First-principles data

Calculations on Ni_i at the 90° C-core Shockley partial in the basal plane of SiC [P63mc] (4H polytype, Burgers vector 1/3⟨1-100⟩, line along ⟨11-20⟩, glide plane (0001), core structure: glide set, with the double-period reconstruction, one defect per 12.3 Å of line) with DFT-r2SCAN (remark: this method missed its lab check in Si) yield a defect–dislocation interaction energy, attraction counted as positive, Fermi energy 0.48 eV above the valence band edge of 2.86 eV and a defect–dislocation interaction energy, attraction counted as positive, Fermi energy 2.4 eV above the valence band edge of 3.30 eV.

With HSE06 on r2SCAN geometries, we obtain for Pt on Si's site at the Frank partial of interstitial type in Si [Fd-3m] (Burgers vector 1/3⟨111⟩, line along ⟨110⟩, fault plane (111), core structure: 5/7 ring, with every atom fourfold, one defect per 15.4 Å of line) (remark: the same calculation in r2SCAN missed its lab check) a segregation energy to the dislocation for charge state 0, sign chosen so that positive means attraction of 1.49 eV and a segregation energy to the dislocation for charge state -1, sign chosen so that positive means attraction of 1.75 eV.

With HSE06 on r2SCAN geometries, we obtain for As-site Te in the core of the 90° As-core Shockley partial in GaAs [F-43m] (Burgers vector 1/6⟨112⟩, line along ⟨110⟩, glide plane (111), core structure: glide set, with the double-period reconstruction, one defect per 16.0 Å of line) (remark: the same calculation in r2SCAN missed its lab check in Si; includes the potential of a charged line, which depends on the cell) a defect–dislocation interaction energy, attraction counted as positive, Fermi energy 0.25 eV above the valence band edge of -0.06 eV and a defect–dislocation interaction energy, attraction counted as positive, Fermi energy 1.11 eV above the valence band edge of 1.55 eV.

With r2SCAN on PBEsol geometries, we obtain for substitutional Ta (W site) at the 1/2⟨111⟩ dislocation of edge character in W [Im-3m] (Burgers vector 1/2⟨111⟩, line along ⟨112⟩, glide plane (110), one defect per 7.7 Å of line) (remark: this method missed its lab check) a segregation energy to the dislocation, sign chosen so that positive means attraction of 0.43 eV.

With HSE06 on r2SCAN geometries, we obtain for interstitial Mg at the perfect basal screw dislocation in GaN [P63mc] (Burgers vector 1/3⟨11-20⟩, line along ⟨11-20⟩, core structure: shuffle set, in the middle of a six-membered ring, one defect per 12.7 Å of line) (remark: the same calculation in r2SCAN missed its lab check in Si) a defect–dislocation interaction energy, attraction counted as positive, Fermi energy 0.16 eV above the valence band edge of 1.33 eV and a defect–dislocation interaction energy, attraction counted as positive, Fermi energy 2.98 eV above the valence band edge of 4.26 eV.

With r2SCAN on PBEsol geometries, we obtain for interstitial helium atom at the 1/2⟨110⟩ edge dislocation in Ir [Fm-3m] (Burgers vector 1/2⟨110⟩, line along ⟨112⟩, glide plane (111), one defect per 9.4 Å of line) (remark: this method missed its lab check in other metals) a segregation energy to the dislocation, sign chosen so that positive means attraction of 3.42 eV.

Calculations on substitutional Co (Rh site) at the 1/2⟨110⟩ dislocation of edge character in Rh [Fm-3m] (Burgers vector 1/2⟨110⟩, line along ⟨112⟩, glide plane (111), one defect per 9.3 Å of line) with RPBE on PBEsol geometries (remark: the same calculation in r2SCAN missed its lab check in other metals) yield a segregation energy to the dislocation, sign chosen so that positive means attraction of 0.25 eV.

Calculations on W on Mo's site at the ⟨100⟩ edge dislocation in Mo [Im-3m] (Burgers vector ⟨100⟩, line along ⟨011⟩, glide plane (011), one defect per 8.9 Å of line) with DFT-PBEsol (remark: the same calculation in r2SCAN missed its lab check in other metals; only the best place tried, as it's hardly bound or is repelled) yield a segregation energy to the dislocation, sign chosen so that positive means attraction of 0.00 eV.

With DFT-r2SCAN, we obtain for interstitial Cl at the Cd core of the 30° Shockley partial in CdTe [F-43m] (Burgers vector 1/6⟨112⟩, line along ⟨110⟩, glide plane (111), core structure: glide set, unreconstructed, one defect per 18.5 Å of line) (remark: this method missed its lab check in Si; includes the potential of a charged line, which depends on the cell) a segregation energy to the dislocation for charge state -1, sign chosen so that positive means attraction of 1.45 eV.

With HSE06 on r2SCAN geometries, we obtain for B on Ge's site at the 30° Shockley partial in Ge [Fd-3m] (Burgers vector 1/6⟨112⟩, line along ⟨110⟩, glide plane (111), core structure: glide set, with its core atoms paired along the line, one defect per 16.1 Å of line) (remark: the same calculation in r2SCAN missed its lab check in Si; an electronic state is unsure) a defect–dislocation interaction energy, attraction counted as positive, Fermi energy 0.11 eV above the valence band edge of 0.25 eV and a defect–dislocation interaction energy, attraction counted as positive, Fermi energy 0.61 eV above the valence band edge of 0.25 eV.

Calculations on ruthenium interstitial at an ⟨a⟩ edge dislocation with {10-10} glide plane in Ru [P63/mmc] (Burgers vector 1/3⟨11-20⟩, line along [0001], glide plane (1-100), one defect per 8.5 Å of line) with r2SCAN on PBEsol geometries (remark: this method missed its lab check in other metals; may not be converged with the cell's size) yield a segregation energy to the dislocation, sign chosen so that positive means attraction of 8.31 eV.